Computed values

## Nb on Ta's site in amorphous Ta39Al14N47, mean over sites
r²SCAN results
remark: not checked against measurements; a learned potential made the glass; sites were chosen for an easy hop of the host's atom
impurity–vacancy binding energy with a neighboring V_Ta (positive values mean attraction): -0.14 eV
hopping barrier to a neighbouring vacant Ta site: 1.39 eV
vacancy-hop activation energy relative to Ta self-diffusion (migration barrier difference minus binding energy): 0.06 eV

## Y atom occupying an Ta site in amorphous TaC, averaged over the different sites
r²SCAN results
remark: not checked against measurements; a learned potential made the glass; some hops differ from the host atom's; sites were chosen for an easy hop of the host's atom
impurity–vacancy binding energy with a neighboring V_Ta (positive values mean attraction): 0.74 eV

## Sn atom occupying an Ta site in amorphous Ta₅₀N₃₂O₁₈, averaged over the different sites
PBEsol on r2SCAN geometries results
remark: not checked against measurements; a learned potential made the glass; some hops differ from the host atom's; sites were chosen for an easy hop of the host's atom
impurity–vacancy binding energy with a neighboring V_Ta (positive values mean attraction): 0.18 eV

## Y on Ta's site in amorphous Ta40W35Si25, mean over sites
r²SCAN results
remark: not checked against measurements; a learned potential made the glass; only 1 site gave a value; sites were chosen for an easy hop of the host's atom
impurity–vacancy binding energy with a neighboring V_Ta (positive values mean attraction): 1.12 eV
hopping barrier to a neighbouring vacant Ta site: 0.29 eV
vacancy-hop activation energy relative to Ta self-diffusion (migration barrier difference minus binding energy): -2.24 eV

## Zn on Ta's site in amorphous TaN, mean over sites
r²SCAN results
remark: not checked against measurements; a learned potential made the glass; only 1 site gave a value; sites were chosen for an easy hop of the host's atom
impurity–vacancy binding energy with a neighboring V_Ta (positive values mean attraction): 0.30 eV